formula, method, adatom–Ta bond length (shortest) at the most stable site [Å], had at the global-minimum site (zero at the clean surface's outermost atom) [Å], Bader charge q in the most favorable site [e], "adatom local spin magnetic moment, magnitude, by Hirshfeld analysis at the energetically most favorable site [Bohr magnetons]"
a single Cl adatom on Ta(100), r2SCAN+rVV10, 2.55, 2.15, -0.74, 0.00